r2SCAN, of the electrons alone, at long wavelengths run on sodium bismuth tin telluride NaBiSn2Te4 [R-3m, No. 166] finished: double refraction = 1.608, optical refractive index = 4.690
HSE06, of the electrons alone, at long wavelengths run on magnesium tin arsenide Mg2SnAs2 [P-3m1, No. 164] finished: double refraction = 0.191, optical refractive index = 4.310
HSE06, of the electrons alone, at long wavelengths run on perovskite-type rubidium niobate [Amm2, No. 38] finished: double refraction = 0.207, optical refractive index = 2.040
r2SCAN, of the electrons alone, at long wavelengths run on NaBBr4 [I41/a, No. 88] finished: double refraction = 0.010, optical refractive index = 1.723
r2SCAN, of the electrons alone, at long wavelengths run on sodium copper phosphide Na2CuP [Cmcm, No. 63] finished: double refraction = 1.159, optical refractive index = 2.987
r2SCAN, of the electrons alone, at long wavelengths run on β-Li2SO4 [P21/c] finished: double refraction = 0.008, optical refractive index = 1.488 [experiment: size of the birefringence 0.01 (at 589 nm), refractive index 1.465 (monoclinic, at 589 nm, 298 K)]
r2SCAN, of the electrons alone run on 4H-lead iodide finished: double refraction = 0.310, optical refractive index = 2.366 [experiment: PbI2 (P-3m1): refractive index 2.7]
r2SCAN, of the electrons alone, at long wavelengths run on sodium lithium fluoride NaLiF2 [R3m, No. 160] finished: double refraction = 0.001, optical refractive index = 1.345
r2SCAN, of the electrons alone run on gallium(III) sulfide (Ga2S3) [C2, No. 5] finished: double refraction = 0.050, optical refractive index = 2.398 [experiment: Ga2S3 (β, monoclinic, Cc): size of the birefringence 0.0239 (single crystal)]
r2SCAN, of the electrons alone, at long wavelengths run on BaHSeI [P63mc] finished: double refraction = 0.062, optical refractive index = 1.864
r2SCAN, of the electrons alone, at long wavelengths run on K2MoSe4 [Pnma] finished: double refraction = 0.241, optical refractive index = 2.410
r2SCAN, of the electrons alone, at long wavelengths run on Ba(OH)F [Imm2, No. 44] finished: double refraction = 0.009, optical refractive index = 1.589
r2SCAN, of the electrons alone, at long wavelengths run on potassium copper hafnium sulfide KCuHfS3 [Cmcm, No. 63] finished: double refraction = 0.749
r2SCAN, of the electrons alone, at long wavelengths run on cadmium iodide (CdI2) [R-3m, No. 166] finished: double refraction = 0.180, optical refractive index = 2.199 [experiment: CdI2 (phase not stated): size of the birefringence 0.3 (single crystal, at 400 nm, approximate, uniaxial negative, near absorption threshold), refractive index 2.7 (at 600 nm)]
r2SCAN, of the electrons alone, at long wavelengths run on Li2CdBr4 [I-42m] finished: double refraction = 0.006, optical refractive index = 1.747
r2SCAN, of the electrons alone, at long wavelengths run on cotunnite-type stannous chloride finished: double refraction = 0.202, optical refractive index = 2.175